Simulation summary

When gas-phase dissociative attachment (e + ZrCl3(OSiH3) → SiH3O⁻ + ZrCl3) is calculated with B2GP-PLYP-D3(BJ)//ωB97X-D3(BJ) (remark: not checked against measurements), the thermochemical threshold Eth(0 K) is 2.65 eV. When an In atom (bonded to 5 O at 2.04 to 2.33 Å) in a-In–Ga–Zn–O with cation ratio In:Ga:Zn = 4:1:1 (non-defective cell, melt-quench realization 2) is calculated with r2SCAN with semicore states (remark: such values missed their lab check, which had only other elements; a learned potential made the glass), the nuclear quadrupole interaction constant C_Q(¹¹⁵In) is 110 MHz. When the reaction O-H* + MoCl5 → O-MoCl4* + HCl at a full inhibitor layer of ethanol (bound by EtOH + OH* → C2H5O* + H2O; 5.4 per nm²) on amorphous Al2O3 with 7.2 OH per nm² (1.11 nm² cell) is calculated with optB88-vdW//r2SCAN+rVV10 (remark: not checked against measurements; from a constrained structure, not a true saddle; one patch of a glass that a learned potential made; the slab has a lower form), the TS energy relative to separated reactants is 0.88 eV, the activation barrier from the adsorbed state is 2.02 eV and the inhibitor-induced shift in transition-state energy (inhibited minus uninhibited surface, each at its best site) is 2.11 eV. We ran LAK on r2SCAN geometries on an H atom (of a hydroxyl; nearest O at 0.992 and 1.68 Å; its O has Zn at 2.04 Å (which has 4 O), In at 2.10 Å (4 O)) at interstitial H (charge -1; as a hydroxyl; nearest metals Zn at 2.6 Å, Ga at 2.7 Å, In at 2.7 Å, Zn at 2.8 Å and Ga at 2.8 Å) in InGaZnO4 in the amorphous state (remark: such values missed their lab check, which had only other elements; a learned potential made the glass; metals trap two of the electrons, and in HSE06 such forms are almost never as stable as charge +1) and found that its electric quadrupole coupling constant C_Q of the ²H nucleus is 0.207 MHz and its quadrupolar asymmetry parameter ηQ is 0.05. We ran optB88-vdW//rev-vdW-DF2 on CH3CCCCH3* → CH3CCCCH2* + H* on Al/Rh-terminated RhAl(110) (remark: the same calculation in rev-vdW-DF2 missed its lab check) and found that its forward activation barrier from the adsorbed reactant is 0.82 eV. When the (5 5 -1) free surface of cubic RuAl (Pm-3m) (miscut from (110), not reconstructed, energetically preferred edge in PBEsol at the middle of the chemical potential range, most undercoordinated atom aluminum with 7 neighbors, 0.5 Al atoms per period above the bulk-plus-terrace count) is calculated with r2SCAN+rVV10 on rescaled PBEsol geometries (remark: not checked against measurements), the electron work function is 4.78 eV. We ran rev-vdW-DF2 on the reaction Ti(N(CH3)2)(Cp)* → Ti(N(CH3)2)* + (Cp)* on Si-terminated TiSi(210) (axes b < c < a) (remark: this method puts whole depositions too far uphill) and found that its reaction energy with each species adsorbed separately is 1.40 eV. When polar orthorhombic (Pca21) ZrO2 with Sc on 6.25% of the cation sites and compensating vacancies on 1.56% of the O sites ((111) film at 0% biaxial strain, one quasi-random Zr30Sc2O63 cell, uniform polarization reversal through the tetragonal structure) is calculated with r2SCAN (remark: not checked against measurements), the energy barrier for polarization reversal is 30.5 meV per formula unit, the energy difference between the reversed and initial states at fixed dopant positions is 4.5 meV per formula unit and the ferroelectric polarization Ps along c, half of the total reversal 2P_s is 47.8 μC/cm2. We ran r2SCAN+rVV10//rev-vdW-DF2 on CNH* → CN* + H* on Al/Sc-terminated Al3Sc(111) (remark: not checked against measurements; the surface itself rearranges) and found that its reaction energy with each species adsorbed separately is -0.49 eV. We ran rev-vdW-DF2 on the band of the rock of OH2 bonded to Ga (3 modes per cell) on GaN(0001) surface with 75% of the surface Ga sites terminated by OH and 25% by H2O (in-plane cell area of 1.0 nm²) (remark: the slab has an unscreened polarization field) and found that its intensity-weighted average harmonic wavenumber is 1145 cm^-1. We ran HSE06-D3(BJ)//r2SCAN+rVV10 on the reaction Si-H* + AlMe2(OiPr) → Si-Me* + AlHMe(OiPr) (ligand's swap with surface hydrogen) on H-terminated Si(100)-(2×1) with one H per dimer atom (in-plane supercell area of 1.18 nm²) (remark: its k-points omit Γ, so the gap may be too wide) and found that its calculated pre-reaction bandgap of the thin slab with surface states included is 2.12 eV, its slab HOMO energy vs. vacuum before reaction is -5.50 eV, its pre-reaction slab LUMO (vs. vacuum) is -3.38 eV, its calculated energy gap of the thin slab including surface states at the reaction's saddle point is 2.08 eV, its calculated thin-slab Eg including surface states after reaction and desorption of any gaseous byproduct is 2.11 eV and its highest occupied level of the slab relative to the vacuum level after the reaction and removal of any gaseous product is -5.33 eV. When an isolated pair of neutral Ti and Zr atoms (lowest electronic state found, classical scattering by the repulsive part of the potential, by centre-of-mass energy) is calculated with scalar-relativistic MP2 (remark: not checked against measurements; less sure, as one determinant describes the pair poorly; far from CCSD(T), as second order isn't enough), the momentum-transport cross section for collisions at 100 eV is 3.83 Å², the momentum-transport cross section for collisions at 300 eV is 2.43 Å², the momentum-transport cross section for collisions at 1000 eV is 1.31 Å² and the momentum-transport cross section for collisions at 3000 eV is 0.647 Å².